Calculated properties

bare (10-10) surface of AlN, ordered monolayer of the phosphonic acid C12H27O3P (R-PO(OH)2 → RPO3H* + H*, R = dodecyl, H* on a surface anion), coverage 4.32 molecules nm⁻², 2 per surface cell by BEEF-vdW on rev-vdW-DF2 geometries (remark: this kind of calculation missed its lab check; such changes were mostly too negative; protons moved, so the layer isn't quite the equation's product; the molecules pull a cation off the surface, and may etch it) → change in work function after coating, taken as the vacuum-level step with band bending neglected -0.60 eV
ordered Hf₀.₅Zr₀.₅O₂ in Pc, complex formed by an oxygen self-interstitial and a substitutional silicon impurity at the hafnium site (Oᵢ–Si_Hf), polar orthorhombic phase, Hf and Zr in alternate (001) planes, charge -1, spin 1/2, about C1 symmetry, nucleus: Zr with 8 O at 2.10 to 2.39 Å, 2.14 Å from the atom with the most spin by PBEsol on HSE06 geometries (remark: this charge is never the stable one; the isotropic part is numerically unsure by about 3 MHz; the isotropic part lacks core polarization) → isotropic ⁹¹Zr HFCC 10.3 MHz
aqueous [Ru(NH3)4(H2O)2]⁴⁺, octahedral, triplet by ωB97M-V/SMD//B3LYP-D4 with no outer waters → partial charge on Ru from IAO population analysis 1.70 e, mean q_IAO per NH₃ ligand 0.41 e, mean net charge per inner-sphere water molecule in the intrinsic atomic orbital basis 0.32 e, most positive IAO partial charge among the hydrogen atoms 0.477 e, Ru spin population 1.88
Ge-for-Ti substitution in amorphous Ru₅₀Ti₅₀, averaged over sites by PBEsol on r2SCAN geometries (remark: the same calculation in r2SCAN missed its lab check; a learned potential made the glass; only 1 site gave a value; sites were chosen for an easy hop of the host's atom) → ΔEa vs Ti self-diffusion, vacancy hop (barrier difference − binding) -0.25 eV
MoP in P-6m2, free-standing (11-20) slab, 0.65 nm thick,, thickness: 4 atomic layers, top-side adsorbate: ordered H at 5.6 atoms/nm², temperature: 300 K, transport direction: [0001] by r2SCAN meta-GGA (remark: not checked against measurements; magnetic here, unlike the bulk, perhaps spuriously; functionals differ widely on its moments) → ballistic Landauer conductance per width 3.91 G₀/nm, Sharvin conductance per unit cross section GSh/A 0.468 ×10¹⁵ S/m², ballistic G/A as a fraction of the bulk value 0.637, σ/σ_bulk (same constant τ) 0.365, majority-spin fraction of the ballistic conductance 50 %, ballistic conductance normalized to the clean-film value in the same crystallographic direction 0.837
an adatom of Ni on free-standing monolayer 1T-PtS2 by r2SCAN+rVV10+SOC (remark: at one charge the adatom has sunk in, nearly as a split interstitial; the same atoms are lower as another defect; such values missed their lab check) → (0/−) level relative to the valence band maximum 1.85 eV, (0/−) level's depth below the conduction band minimum 0.17 eV, absolute (0/-1) transition level (vacuum level = 0) -4.75 eV
reaction Rh(hfac)(CO)* → Rh(hfac)* + CO* on Rh(100), hfac: hexafluoroacetylacetonate by rev-vdW-DF2 (remark: this method puts whole depositions too far uphill; a bond is so stretched that an adsorbate may be little more than its pieces) → reaction energy at infinite separation of the adsorbed species 0.27 eV
adsorbed AsH₃ on the clean p(2×2)-reconstructed Si₀.₅Ge₀.₅(100) surface with buckled dimers, coverage 0.82 × 10¹⁴ cm⁻², molecular state by rev-vdW-DF2//r2SCAN+rVV10 (remark: the same calculation in r2SCAN+rVV10 missed its lab check; one random arrangement of the alloy; at best metastable, as a reacted form is lower in r2SCAN+rVV10) → ΔE_ads (negative means binding) -0.77 eV
Si–N bond cleavage in Si(NHSiH₃)(OH)₂-NHSiH₃ (silicon nitride cluster model) via acid hydrolysis with aqueous H₃O⁺, microsolvated by 3 extra waters, 1 mol/L etchant, associative route by PBE0-D3(BJ)/SMD//B3LYP-D4 (remark: this method missed its lab check; the change with temperature is unreliable; ωB97M-V's Si-N barriers are far below those from measured etch rates) → lg(k/s⁻¹) per bond from Eyring theory at 80 °C and c(etchant) = 1 mol/L 4.0
amorphous In-Ga-Zn-O (In:Ga:Zn = 1:2:1), Ga atom (neighbours O at 1.89, 1.90, 1.92, 1.93 and 1.94 Å; nearest metal Ga at 3.03 Å; 2.58 Å from the defect) at interstitial H (charge +1; as a hydroxyl; nearest metals Ga at 2.3 Å, Ga at 2.6 Å, In at 2.7 Å, Ga at 2.8 Å and In at 3.0 Å) by r2SCAN ΔSCF (remark: not checked against measurements; a learned potential made the glass; without the cell's charged background, about 0.2 eV higher per unit of positive charge) → gallium 2p core-level binding energy minus its mean value in the film without defects 0.02 eV
w-GaN:In with In at 8.33% of cation sites, Ga₄₄In₄N₄₈ SQS (one configuration), (0001) film strained biaxially by 0%, homogeneous +P to -P or reverse switching through the layered hexagonal structure by r2SCAN+rVV10 (remark: not checked against measurements) → ferroelectric switching barrier 568.3 meV per formula unit, ΔE between final and initial polarization states, E_final − E_initial, with dopants kept on their original sites 0.0 meV per formula unit, half of the polarisation reversal 2P_s along the c-axis 131.4 μC/cm²
Si(CH₃)₃(OC(CH₃)(CHC(CH₃)(O)))* → Si(CH₃)₂(OC(CH₃)(CHC(CH₃)(O)))* + CH₃* on the Ni(111) surface by harmonic transition-state theory on RPBE//rev-vdW-DF2 → log10 of the site-normalized backward rate constant in s⁻¹ at unit coverages, 300 °C -0.4, common logarithm of the reaction probability per molecule striking the surface from the gas at 300 °C -27.7
gaseous AsMe2(NEtMe), name: (ethylmethylamino)dimethylarsine by binary-encounter-Bethe (BEB) theory on G0W0 levels//ωB97X-D3(BJ) (remark: not checked against measurements) → electron-impact total ionization cross section (TICS) at 10 eV 0.560 Å², electron-impact total ionization cross section (TICS) at 12 eV 1.45 Å², electron-impact total ionization cross section (TICS) at 15 eV 3.70 Å², electron-impact total ionization cross section (TICS) at 20 eV 8.83 Å², electron-impact total ionization cross section (TICS) at 30 eV 16.0 Å², electron-impact total ionization cross section (TICS) at 50 eV 21.5 Å²
interstitial H in amorphous In2O3, 180-atom sample no. 6, Fermi level at the conduction band minimum, against ½H2 by DD-PBE0 (remark: a learned potential made the glass; the activation energy is too high, to judge by measurements) → E_f + Em (lowest formation energy, long-range migration barrier), q = +1 -0.04 eV
lateral Hf transport along the coincidence interface of the (111) face of Cu with the Si-terminated (111) face of 3C-SiC, coincidence-site match of 13:9 surface cells, θ = 13.9°, SiC strain -1.4%, -1.4% by RPBE (remark: the same calculation in r2SCAN missed its lab check; an idealized interface) → energy penalty for substitutional occupancy by Hf relative to its most stable state there 0.00 eV, energy of the Hf_Cu–V_Cu pair relative to the most stable Hf state there 0.69 eV
clean Co(0001) surface, surface Co atom (bonded to 9 Co, and to Ru of the adsorbate; level with the adsorbate-free surface's top heavy atom; one of 3 alike) beside intact adsorbed RuCp2, at a coverage of 1.19/nm² by r2SCAN ΔSCF on r2SCAN+rVV10 geometries (remark: its lab check passed, but had no case like this; partly dissociated, with a bond stretched by over 18%; at best metastable, as a reacted form is lower; about the mean of a spin-split line) → Co 2p3/2 binding energy shift relative to the substrate peak 0.02 eV, Co 2p3/2 core-level shift excluding final-state screening, relative to the same line of the substrate 0.06 eV, Co 2p3/2 final-state shift vs. the substrate line -0.04 eV
monoclinic HfO₂ in P2₁/c, complex formed by a lithium interstitial defect and a substitutional indium impurity at the hafnium site (Liᵢ–In_Hf), charge -1, spin 1/2, about C1 symmetry, nucleus: Hf with 7 O at 2.07 to 2.24 Å and 1 Li at 2.53 Å, with the most spin by DD-PBE0 on HSE06 geometries (remark: this charge is never the stable one) → N↑ − N↓ in the atom's Voronoi cell 0.297 electrons
CoSi in amorphous form, melt-quenched, FM starting moments, ions held fixed, spin-resolved conductivities summed by PBEsol + Kubo-Greenwood (remark: this method missed its lab check on glasses; spin mixing could raise it; the true value may be far higher, owing to localization; a learned potential made the glass) → resistivity at 0 K 282 μΩ·cm
the aqueous cleavage of the Ti-O bond of Ti(OH)3-OTi(OH)3 (a cluster model of TiO2) by HF2⁻, no further explicit waters, etchant at 1 mol/L, a path on which the metal first binds the new group by LC-ωPBE-D3(BJ)/SMD//B3LYP-D4 (remark: this method missed its lab check; the change with temperature is unreliable; the metal has fewer neighbors than in many solids, so may react far more easily than its film; the metal may hold too few waters; with so few waters the barrier may be far off; ωB97M-V's barriers on metals are below measured ones; forms with a further bridge, which can be much lower, were left out) → lg(k/s⁻¹) per bond from Eyring theory at 80 °C and c(etchant) = 1 mol/L 6.2
gaseous RuCpEt(CO), name: carbonyl(cyclopentadienyl)(ethyl)ruthenium by G0W0@ωB97X-D3(BJ)//ωB97X-D3(BJ) (remark: not checked against measurements) → vertical ionization energy from occupied level 1 (counted from the HOMO, degenerate levels as one) 7.6 eV, vertical ionization energy from occupied level 2 (counted from the HOMO, degenerate levels as one) 7.6 eV, vertical ionization energy from occupied level 3 (counted from the HOMO, degenerate levels as one) 8.4 eV, vertical ionization energy from occupied level 4 (counted from the HOMO, degenerate levels as one) 9.0 eV, vertical ionization energy from occupied level 5 (counted from the HOMO, degenerate levels as one) 9.7 eV, vertical ionization energy from occupied level 6 (counted from the HOMO, degenerate levels as one) 10.3 eV
TaN in P-62m, I bound to the Ta vacancy, most stable Ta vacancy site, I with 3 N and 1 Ta neighbors by r2SCAN meta-GGA (remark: not checked against measurements; the small cell strains the interstitial, raising its energy; includes the vacancy's move to another kind of site) → binding energy of interstitial iodine to the vacancy excluding ZPE (positive for attraction) 7.66 eV, vacancy trapping energy of interstitial iodine with zero-point correction (positive when trapping is favorable) 7.68 eV
gaseous SnMe(OH)2, name: dihydroxo(methyl)tin by binary-encounter-Bethe (BEB) theory on Hartree-Fock orbitals with an ωB97M-V threshold (remark: this method missed its lab check) → maximum total electron-impact ionization cross section 9.98 Å²
4H-SiC in P6₃mc, substitutional niobium impurity at the silicon site (NbSi), 4H polytype, charge 0, spin 1/2, on the quasi-cubic site of Si, about C1 symmetry, nucleus: Si with 4 C at 1.86 to 1.91 Å, 3.03 Å from the atom with the most spin by PBEsol on HSE06 geometries (remark: not fully relaxed; the isotropic part lacks core polarization) → A_iso(²⁹Si) -69.0 MHz, anisotropic part b of the silicon-29 hyperfine interaction (where A∥ = a + 2b) -1.38 MHz
amorphous In-Ga-Zn oxide (In:Ga:Zn = 2:1:1), Ga atom (bonded to 4 O; 3.63 Å from the defect) at an O vacancy with one H 2.3 Å away (charge -1; as H on metal; the missing O was bonded to 1 In, 1 Ga and 1 Zn; the metals nearest to the vacant site are Ga at 1.6 Å, In at 1.8 Å, Zn at 2.6 Å, Zn at 2.9 Å and Ga at 3.4 Å) by HSE06 on r2SCAN geometries (remark: such values missed their lab check; a learned potential made the glass; metals trap two of the electrons, and in HSE06 such forms are almost never as stable as charge +1) → ⁷¹Ga C_Q -11.0 MHz
amorphous In-Ga-Zn-O (In:Ga:Zn = 5:1:3), O atom (bonded to 3 In and 1 Zn; to 4 In without the defect; 2.41 Å from the defect) at an O vacancy (charge +2; the missing O was bonded to 3 In and 1 Zn; nearest metals Zn at 2.2 Å, In at 2.4 Å, In at 2.5 Å, In at 2.6 Å and In at 3.0 Å) by r2SCAN meta-GGA (remark: such values missed their lab check; a learned potential made the glass) → NQCC C_Q for ¹⁷O -1.78 MHz, quadrupolar asymmetry 0.68
N substituting for O, with H added, near the a-Al₂O₃/a-InGaZnO₄ interface, d_int = 2.7 Å (in a-Al₂O₃, from interface #1) by HSE06 hybrid DFT (remark: one site in one model; a metastable level; the passivant doesn't stay bonded at the defect; includes a wider rearrangement of the stack; this method missed its lab check) → (+3/+2) charge transition level above the a-InGaZnO₄ VBM 2.07 eV, (+2/+1) charge transition level above the a-InGaZnO₄ VBM 1.83 eV
MoH2(EtCp)2 adsorbed on Mo(110) precovered with 9.1 O per nm², 1.75 nm² cell by RPBE//rev-vdW-DF2 (remark: the same calculation in rev-vdW-DF2 missed its lab check on clean surfaces; an adsorbate's ring lies on the surface, and has nearly left its metal) → binding energy to the surface (negative if bound) -0.55 eV
reaction in which ClO⁻ in water oxidizes the silicon–silicon bond of the Si model cluster SiH₂F-SiH₃, 1 M etchant, 3 extra explicit solvent waters, competing path to the lowest found, oxidation in multiple steps by DLPNO-CCSD(T)/CBS//B3LYP-D4 plus ωB97M-V/SMD solvation (remark: this method missed its lab check; only the oxidant's O transfer was searched, and its Cl transfer may be much faster) → free energy of activation ΔG_act (25 °C, max. rise from reactants or any prior minimum) 50.3 kJ/mol
SrHfO₃ perovskite with combined La_Sr and K_Sr substitution (1 and 1 per 8 f.u.), configuration: lowest-energy found, stress: none, space group: Pm by DD-PBE0 on r2SCAN+rVV10 geometries (remark: not checked against measurements) → calculated E_gap 6.4 eV
amorphous In-Ga-Zn-O (In:Ga:Zn = 4:1:1), O atom (bonded to 1 In, 1 Ga and 1 Zn; to 1 In, 2 Ga and 1 Zn without the defect; 2.37 Å from the defect) at an O vacancy (charge +2; the missing O was bonded to 2 In, 1 Ga and 1 Zn; nearest metals Zn at 2.2 Å, Ga at 2.3 Å, In at 2.5 Å, In at 2.5 Å and Ga at 3.2 Å) by LAK on r2SCAN geometries (remark: such values missed their lab check; a learned potential made the glass; includes a lasting rearrangement of the glass) → NQCC C_Q for ¹⁷O 3.11 MHz
amorphous In-Ga-Zn-O (In:Ga:Zn = 1:3:6), Zn atom (bonded to 4 O; 3.79 Å from the defect) at an O vacancy holding one H (charge +1; as H on metal; the missing O was bonded to 1 In, 1 Ga and 2 Zn; nearest metals Zn at 1.9 Å, Zn at 2.0 Å, Ga at 2.4 Å, In at 2.4 Å and Zn at 2.9 Å) by r2SCAN meta-GGA (remark: not checked against measurements; a learned potential made the glass; without the cell's charged background, about 0.2 eV higher per unit of positive charge; with the core hole its sign may differ) → initial-state ΔBE(Zn 1s) vs. the Zn mean in the defect-free film 0.64 eV, initial-state chemical shift of the Zn 1s XPS binding energy from the same atom's defect-free value 0.39 eV
the reaction CHCHCHCHC* → CHCHC* + C2H2* on Si/Ti-terminated C54-TiSi2(131) (axes a < b < c) by r2SCAN+rVV10//rev-vdW-DF2 (remark: the same calculation in rev-vdW-DF2 missed its lab check; the barrier may be too low, as DFT didn't follow the whole path) → transition-state energy relative to the adsorbed reactant 1.17 eV